Calculated properties

| Formula | Space group | Functional | Result |
|---|---|---|---|
| MoW3 | P4/mmm | r²SCAN | unscreened plasma energy of free electrons 7.44 eV; lowest plasmon 15.70 eV; sunlight absorbed by an opaque piece 37 %; daylight through a 10 nm film 17 %; width of hyperbolic range 0.00 eV; mean interband ε2 from 800 to 2500 nm 24 |
| CdGa2Br2Cl2 | C2/m | r2SCAN+rVV10 shifted to the HSE06 gap | refractive index at long wavelengths 2.16; electronic permittivity 4.68; refractive index at 589 nm 2.27; birefringence at long wavelengths 0.082; birefringence at 589 nm 0.106; Abbe number 14 |
| NpZnPb2O8 | Cmmm | r²SCAN | electron density of states mass 2.4 m_e; effective density of conduction states at 300 K 9.2e+19 per cm³; distance to the next conduction band of its spin 0.01 eV; hole density of states mass 26 m_e; effective density of valence states at 300 K 3.3e+21 per cm³; distance to the next valence band of its spin 0.28 eV |
| VNb4Ge3 | I4/mcm | r²SCAN | elastic constant (C11) 349 GPa; elastic constant (C12) 123 GPa; elastic constant (C13) 94.1 GPa; elastic constant (C33) 342 GPa; elastic constant (C44) 87.5 GPa; elastic constant (C66) 126 GPa |
| Pd3Rb2Se4 | Fddd | HSE | calculated band gap 1.62 eV |
| GaZr2N | P6_3/mmc | r²SCAN | plasma frequency 3.93 eV; rms Fermi velocity 5.36 ×10⁵ m/s; resistivity times mean free path 18.0 ×10⁻¹⁶ Ω m²; lowest plasma frequency 3.42 eV; highest plasma frequency 4.16 eV; resistivity times mean free path along best axis 17.2 ×10⁻¹⁶ Ω m² |
| AuFeTe4 | C2/m | r2SCAN+rVV10 | electrons per atom (filled shells, Fe 3d) 6.6; band centre from the Fermi level (filled shells, Fe 3d) -3.06 eV; electrons per atom (filled shells, Au 5d) 9.5; band centre from the Fermi level (filled shells, Au 5d) -4.98 eV; electrons per atom (filled shells, Te 5s) 1.9; band centre from the Fermi level (filled shells, Te 5s) -11.62 eV |
| In3Ni12Zr | P4/mmm | r²SCAN | plasma frequency 2.90 eV; rms Fermi velocity 2.38 ×10⁵ m/s; resistivity times mean free path 18.1 ×10⁻¹⁶ Ω m²; lowest plasma frequency 2.26 eV; highest plasma frequency 3.18 eV; resistivity times mean free path along best axis 15.2 ×10⁻¹⁶ Ω m² |